| Formula | Symmetry | Functional | Remark | Result |
|---|---|---|---|---|
| K2Na2ZrS3Se | Cm | r²SCAN | - | εs 5.0 |
| Mg3Zr intermetallic | P-6m2 | HISS+SOC | - | volume per atom 22.6 Å³ per atom |
| Mg5CdSe6 | P31m | r²SCAN | - | calculated bandgap 2.91 eV |
| Ti3TaAl4 intermetallic | C2 | DFT-LDA | doubtful: it includes the strain energy of another functional's geometry | formation energy -0.29 eV/atom |
| La3ZnGa2 intermetallic | P4/mmm | GGA-PBEsol | - | N(E) within ~0.2 eV of EF 0.900 states/eV per atom; Voigt–Reuss–Hill shear modulus 24.65 GPa; Hill-averaged Young's modulus 64.34 GPa; single-crystal elastic constant C11 74.08 GPa; single-crystal elastic constant C12 41.14 GPa; single-crystal elastic constant C13 47.54 GPa |
| K2ZrRuO6 (potassium zirconium ruthenium oxide) | Amm2 | r²SCAN | - | mass per unit volume 3.964 g/cm^3; average nearest-neighbor distance 2.019 angstrom; lattice parameter along the a axis 3.797 angstrom; b-axis lattice constant 7.404 angstrom; c 10.92 angstrom; average distance from the Zr site to its first coordination shell 1.869 angstrom |
| LiCa4Al3N6 (lithium calcium aluminum nitride) | Im-3m | r²SCAN | - | lowest zone-center optical phonon frequency (negative if imaginary) -134.2 cm-1 |
| PtAuAl2 intermetallic | Fm-3m | EAM (force field) | - | volume per atom 16.3 Å³ per atom |
| OsOI2 | Immm | DFT-LDA | doubtful: it includes the strain energy of another functional's geometry | formation energy -0.69 eV/atom |
| K5RbTe2F2 | I4/mmm | r²SCAN | - | εs 8.4 |
| Ti2CuAl3 intermetallic | Cmmm | r²SCAN | - | N(E) within ~0.2 eV of EF 0.493 states/eV per atom; ħω_p (directional average) 3.588 eV; directionally averaged resistivity–mean free path product 17.05 10⁻¹⁶ Ω m² |
| Ta4Mn intermetallic | P-1 | r²SCAN | - | N(E) within ~0.4 eV of EF 0.765 states/eV per atom; highest zone-center phonon frequency of the computed cell 241.2 cm-1 |